bare Ru(0001), C atom (bonded to H, 2 C and Zr; one of 5 alike) of intact adsorbed ZrCp(NMe2)3, coverage 0.99 per nm² by RPBE ΔSCF on r²SCAN+rVV10 geometries (remark: its lab check passed, but had no case like this; the hole is probably overscreened in this small cell; a charge-transfer final state, so the main line may lie higher) => C 1s binding energy (referenced to the Fermi level, calibrated to one measured line) 285.05 eV
α-cristobalite SiO2(101) with 4.9 single silanols per nm², C atom (in C7H9O2Si; bonded to H and 2 C; one of 5 alike) of the adsorbed product of the step O-SiPh(OMe)2* + H2O → O-SiPh(OH)(OMe)* + MeOH (earlier: SiPh(OMe)3 binds at O-H and loses OMe as MeOH), coverage 0.61 per nm² by r²SCAN ΔSCF on r²SCAN+rVV10 geometries (remark: its lab check passed, but had no case like this; the product may have lower forms) => C 1s XPS binding energy referred to the vacuum level of the surface before adsorption and calibrated to a single measured peak 290.22 eV
HfO2(-111) (monoclinic, hydroxylated, 2.3 terminal OH nm⁻² + 2.3 bridging OH nm⁻²), C atom (bonded to 3 H and Si; one of 3 alike) of intact adsorbed SiMe3(OEt), coverage 0.76 per nm² by PBEsol ΔSCF on r²SCAN+rVV10 geometries (remark: its lab check passed, but had no case like this) => C 1s XPS binding energy referred to the vacuum level of the surface before adsorption and calibrated to a single measured peak 289.23 eV
bare α-Al2O3 (0001) substrate, C atom (bonded to 3 F and C) of intact adsorbed CF3COOH, coverage 0.73 per nm² by HSE06 ΔSCF on r²SCAN+rVV10 geometries (remark: its lab check passed, but had no case like this; at best metastable, as a reacted form is lower; a bond of the surface opens; less sure, as electrons probably drifted into a level that the hole pulls down) => C 1s XPS binding energy referred to the vacuum level of the surface before adsorption and calibrated to a single measured peak 297.91 eV
4H-SiC(0001), with one OH on each top Si atom, C atom (in C6H18HfN3; bonded to 3 H and N; one of 6 alike) of the adsorbed product of the step O-H* + Hf(NMe2)4 → O-Hf(NMe2)3* + HNMe2, coverage 1.02 per nm² by r²SCAN ΔSCF on r²SCAN+rVV10 geometries (remark: its lab check passed, but had no case like this; an idealized termination; the product may have lower forms) => C 1s XPS binding energy referred to the vacuum level of the surface before adsorption and calibrated to a single measured peak 290.00 eV, carbon 1s core-electron binding energy shift (ΔCEBE) from the same level in the substrate 2.35 eV, C 1s CLS in the initial-state approximation, relative to the substrate peak 0.50 eV, ΔBE_final(C 1s) vs. substrate peak 1.85 eV
bare Mo(110) slab, C atom (in CH3; bonded to 3 H, and to 3 Mo of the surface) of reacted AlMe2(OiPr) (split into C4H10AlO (on Mo) and CH3 (on Mo)), coverage 0.89 per nm² by PBEsol ΔSCF on r²SCAN+rVV10 geometries (remark: its lab check passed, but had no case like this; other products may be lower) => C 1s binding energy (referenced to the Fermi level, calibrated to one measured line) 284.37 eV
dimerized Si(100) (2×1) with a monolayer of H, one on each dimer atom, C atom (in C2H5; bonded to 3 H and C) of reacted C2H4 (turned into C2H5 (with H from the slab, on Si)), coverage 0.85 per nm² by HSE06 ΔSCF on r²SCAN+rVV10 geometries (remark: other products may be lower) => C 1s XPS binding energy referred to the vacuum level of the surface before adsorption and calibrated to a single measured peak 289.34 eV
bare Ir(111) slab, C atom (in C6H14NSi; bonded to 3 H and C; one of 4 alike) of reacted SiH3(NiPr2) (split into C6H14NSi (on Ir) and 3 × H (on Ir)), coverage 0.98 per nm² by r²SCAN ΔSCF on r²SCAN+rVV10 geometries (remark: its lab check passed, but had no case like this; other products may be lower; the hole is probably overscreened in this small cell; a charge-transfer final state, so the main line may lie higher) => C 1s binding energy (referenced to the Fermi level, calibrated to one measured line) 284.60 eV